Formula, Symmetry, Case, Functional, Remark, Result
MoSi2, -, "step along [1-10] on the (110) surface, C11b structure, unreconstructed, one layer high, from the vicinal (3 3 -2) surface with terraces 11.7 Å wide, second lowest-energy edge termination in PBEsol at midway chemical potentials, whose least coordinated atom is Si with 5 neighbours, stoichiometric", LDA on rescaled PBEsol geometries, the same calculation in r2SCAN+rVV10 missed its lab check, formation energy per step-edge period 774 meV; E_step per unit length 172.1 meV/Å
bare β-Ga2O3 (010) surface, -, "Br atom (bonded to 2 Ga of the surface) of reacted HBr (split into Br (on Ga) and H (on O)), coverage 0.73 per nm²", r²SCAN ΔSCF on r²SCAN+rVV10 geometries, "its lab check passed, but had no case like this; the surface is metastable, as it has a lower form; other products may be lower", "Br 3d5/2 core-level binding energy (CLBE, from the surface's pre-adsorption vacuum level, aligned to one measured peak) 75.74 eV"
hexagonal La2O3, P-3m1, "substitutional C impurity at the La site (C_La), net spin 1 μB at charge +2 and 0 μB at charge +1", r²SCAN, "the same atoms are lower as another defect; from an extrapolated curve; such barriers missed their lab check, and real ones can be far lower", Marcus barrier for conduction-band electron capture by the +2 charge state 2.15 eV
bilayer of GaSe-type Ga2SSe (Se-Ga-Ga-S from the bottom) on HfS2 in AbC AccA stacking, -, "sites lettered from the bottom, anions in capitals, strained to a common lattice", optB86b-vdW, not checked against measurements, E_VBM − E_vac (top side) -6.256 eV; conduction band minimum relative to the top vacuum level -5.471 eV
a-InGaO (In:Ga = 1:2), -, "O atom (bonded to 2 In and 2 Ga; 3.66 Å from the defect) at interstitial H (charge +1; as a hydroxyl; nearest metals Ga at 2.5 Å, Ga at 2.7 Å, Ga at 2.7 Å, In at 2.7 Å and Ga at 3.3 Å)", LAK on r²SCAN geometries, such values missed their lab check; a learned potential made the glass, ¹⁷O QCC (C_Q) 4.26 MHz
"asymmetric coincidence boundary in fcc Ir (Σ27, 35.4°, (1 -4 1)∥(-11 -4 5)) with an O interstitial", -, "site ranked 112 of 123 from the most stable by a learned potential, 1.06 solute atoms per nm²", LAK + Landauer transport, the same calculation in r2SCAN missed its lab check on pure metals' clean boundaries, ΔγGB (specific resistance change from the clean GB) 0.116 fΩ m²; ASR (area-specific resistance) 0.765 fΩ m²; mean electron reflection probability for incidence from the (1 -4 1) grain 60.9 %; mean electron reflection probability for incidence from the (-11 -4 5) grain 60.1 %; Landauer G/A 0.7910 ×10¹⁵ S/m²
the aqueous cleavage of the Si-O bond of Si(OH)3-OB(OH)2 (a cluster model of borosilicate glass) by HF with HCl, -, "3 further explicit waters, etchant at 1 mol/L, its parts already together, associative path", r²SCAN-D4/SMD//B3LYP-D4, this method missed its lab check; the change with temperature is unreliable, lg(k/s⁻¹) per bond from Eyring theory at 80 °C and c(preassociated etchant) = 1 mol/L 4.2
gas-phase ion-pair formation e⁻ + Ta(NtBu)Br → TaBr⁻ + NtBu⁺ (rearranged) + e⁻, -, -, CCSD(T)//ωB97X-D3(BJ), not checked against measurements; a ground state's spin is unsure, thermodynamic energy threshold E_thr at 0 K 10.96 eV
Ni2Al3, P-3m1, "D513 structure, in tension along [10-10], other stresses relaxed", r²SCAN, -, "bond distance r_Ni–Al (bond with the largest elongation, ε_tensile = 12.5%) 2.672 Å; bond distance r_Ni–Al (bond with the largest elongation, ε_tensile = 15%) 2.726 Å; bond distance r_Ni–Al (bond with the largest elongation, ε_tensile = 17.5%) 2.774 Å; bond distance r_Ni–Al (bond with the largest elongation, ε_tensile = 20%) 2.829 Å; bond distance r_Ni–Al (bond with the largest elongation, ε_tensile = 22.5%) 2.873 Å"
rutile TiO2, -, "substitutional Pt impurity at the Ti site (Pt_Ti), charge +1, spin 1/2, about C1 symmetry, nucleus: Ti with 6 O at 1.82 to 2.12 Å, 2.12 Å from the atom with the most spin", r²SCAN on HSE06 geometries, not checked against measurements, e²qQ/h of ⁴⁷Ti -22.3 MHz
gas-phase abstraction Rh(EtCp)(chd) + CH3 → Rh(cyclo[C(CHCH3)CHCHCHCH])(chd) + CH4, -, "chd: 1,3-cyclohexadiene", transition-state theory with Eckart tunneling on PW6B95-D3(BJ)//ωB97X-D3(BJ), not checked against measurements, log10 of the bimolecular rate constant in cm³/(molecule·s) at 100 °C (high-pressure limit) -16.3; log10 of the bimolecular rate constant in cm³/(molecule·s) at 200 °C (high-pressure limit) -15.7; log10 of the bimolecular rate constant in cm³/(molecule·s) at 300 °C (high-pressure limit) -15.3; log10 of the bimolecular rate constant in cm³/(molecule·s) at 400 °C (high-pressure limit) -14.9
wurtzite GaN, P63mc, "complex of a substitutional Mn impurity at the Ga site and a N vacancy (Mn_Ga–V_N), net spin 4 μB at charge +1 and 5 μB at charge 0, in a metastable form at charge +1", DD-r²SCAN, -, (+/0) thermodynamic transition level above the valence band edge 0.99 eV; (+/0) thermodynamic transition level below the conduction band edge 2.70 eV
SiO2 glass of ordinary density modelled by the bond-switching method, -, "one HF molecule, at one cell's lowest site, centred 2.63 Å from the nearest atom of the undisturbed glass, closest contact H to O 1.70 Å, at rest", r²SCAN+rVV10, the glass is a bond-switching model, net Bader charge on the molecule -0.04 e; guest molecule bond length 0.951 Å; largest single-atom displacement of the glass network 0.05 Å; ΔE_strain of the amorphous host 0.05 eV
an extra In atom in amorphous LaAlO3, -, "charge +3, mean over cells", DD-PBE0 on r²SCAN geometries, not checked against measurements; a learned potential made the glass; a lower path may be missing, migration barrier over 10 Å from the lowest-energy site 3.44 eV
gas-phase addition Mo((CH3)3CN)2Cl2 + N2H4 → Mo((CH3)3CNH)((CH3)3CN)(NH2NH)Cl2, -, -, PW6B95-D3(BJ)//ωB97X-D3(BJ), not checked against measurements, ΔH_rxn at 298 K -65.7 kJ/mol
gaseous Cr(CO)4(PH3), -, name: tetracarbonyl(phosphine)chromium, r²SCAN-D4//ωB97X-D3(BJ), not checked against measurements, vertical electron affinity EA_v 1.64 eV; adiabatic EA 1.97 eV; E(neutral) − E(anion) at the anion's equilibrium geometry 2.19 eV